Computed values

[DFT (PBEsol)] NiAuSn6 (C2/m), As_Sn (site 3 of 4), 1 in 24 (remark: doubtful): energy of substitution = 0.03 eV
[r2SCAN meta-GGA] benitoite-type BaSi4O9, Pb_Si (4-fold site), 1 in 8: energy of substitution = 7.72 eV
[MACE-MPA-0 (machine-learned potential)] hafnium disilicide (C2/c), Ni_Hf, 1 in 10: energy of substitution = 2.56 eV
[HSE06 hybrid DFT] Ca3NSb (P6_3/mmc), Te_Sb, 1 in 6 (remark: doubtful: it includes the strain energy of another functional's geometry): energy of substitution = 0.17 eV
[SCAN+rVV10] P2S3 (Pmn21), As substituting for P, 1 in 16 (remark: doubtful: it includes the strain energy of another functional's geometry): energy of substitution = 0.06 eV
[r2SCAN+D3(BJ)-ATM] high-temperature hexagonal barium aluminate, H_O (5-fold site), 1 in 24: energy of substitution = 6.72 eV
[MACE-MPA-0 (machine-learned potential)] wurtzite GaAs (P63mc), Cl substituting for As, 1 in 24: energy of substitution = 0.12 eV
[SOGGA] V6AlSn (Pm-3), Ga_Al, 1 in 4 (remark: doubtful: it includes the strain energy of another functional's geometry): energy of substitution = -0.28 eV
[r2SCAN meta-GGA] Cu2CdSnTe4 (I-42m), I_Te, 1 in 16: energy of substitution = 0.36 eV
[DFT (PBEsol)] Pb2As3O6Br (P2_1/m), Te_Br, 1 in 4: energy of substitution = 2.52 eV
[r2SCAN meta-GGA] Ti4CuGaN2 (P-6m2), Mn_Cu, 1 in 4: energy of substitution = -0.06 eV
[r2SCAN meta-GGA] ZnSnSb2 (I-42d), Al substituting for Sn, 1 in 8: energy of substitution = -0.16 eV
[DFT-LDA] CdInSbTe (R3m), Si_Sb, 1 in 7 (remark: doubtful: it includes the strain energy of another functional's geometry): energy of substitution = 1.11 eV
[OFR2] CoGaSn (F-43m), Cu_Ga, 1 in 8: energy of substitution = 0.74 eV
[r2SCAN+SOC] Sb4Te3 (R-3m), Pd_Sb (6-fold site), 1 in 16 (remark: doubtful: it includes the strain energy of another functional's geometry): energy of substitution = 0.07 eV
[DFT-LDA] MgLa3Bi5 (P6_3/mcm), Ge_Bi (8-fold site), 1 in 20 (remark: doubtful: it includes the strain energy of another functional's geometry): energy of substitution = 0.76 eV
[PET-OMAD-S (machine-learned potential)] Sb4AsTe7 (P-3m1), Si substituting for As, 1 in 4 (remark: doubtful: it includes the strain energy of another functional's geometry): energy of substitution = 0.05 eV
[r2SCAN+rVV10] MoSeTe (Imm2), As_Se (site 2 of 2), 1 in 8: energy of substitution = 1.40 eV
[BEEF-vdW] InSnI3 (Cmcm), S_I (site 2 of 2), 1 in 18 (remark: doubtful: it includes the strain energy of another functional's geometry): energy of substitution = 1.10 eV
[DFT (PBEsol)] WMoGeSi3 (P4mm), Ga substituting for Si (next to 4 Ge, 1 Mo, 1 Si and 4 W), 1 in 12: energy of substitution = 0.52 eV
[r2SCAN meta-GGA] Mg2Mo3O8 (P63mc), Cu substituting for Mg (6-fold site), 1 in 4 (remark: doubtful: a label or description may not fit the structure that was computed): energy of substitution = 5.28 eV
[PET-OMAD-S (machine-learned potential)] stannite Cu2ZnGeTe4, As_Cu, 1 in 8: energy of substitution = 1.84 eV
[DFT (PBEsol)] MnAl (P4/mmm), Au substituting for Al, 1 in 16: energy of substitution = 0.82 eV
[revTPSS] Bi2Si3O9 (P63/m), Se substituting for O (next to 2 Si), 1 in 18 (remark: doubtful: it includes the strain energy of another functional's geometry): energy of substitution = 4.66 eV
[r2SCAN+D3(BJ)] ordered HfSnS2.5Se1.5 (Pm), As_S (site 2 of 5), 1 in 10: energy of substitution = 2.96 eV
[DFT (PBEsol)] pyrite-type PbO2 (Pa-3), Ni substituting for Pb, 1 in 8: energy of substitution = 2.02 eV
[PET-MAD-S 1.6 (machine-learned potential)] Hf4ZnGa (P4/mcc), Si_Ga, 1 in 4: energy of substitution = -0.92 eV
[HSE06 hybrid DFT] In3Al3P5Sb (Pm), Fe substituting for Al (site 3 of 3), 1 in 6 (remark: doubtful: it includes the strain energy of another functional's geometry): energy of substitution = 1.56 eV
[PET-OMAD-S+D3(BJ) (machine-learned potential)] stannite copper zinc germanium sulfide, Si_Ge, 1 in 5: energy of substitution = -0.86 eV
[MACE-MPA-0 (machine-learned potential)] ZrTa5Al2C4 (P-3m1), W substituting for Ta (site 3 of 3), 1 in 20: energy of substitution = 1.59 eV
[vdW-DF] C15 ScIr2, Lu_Sc, 1 in 8 (remark: doubtful: it includes the strain energy of another functional's geometry): energy of substitution = -0.41 eV
[BEEF-vdW] TaMo4Se10 (P1), W_Mo (site 3 of 4), 1 in 8 (remark: doubtful: it includes the strain energy of another functional's geometry): energy of substitution = 0.41 eV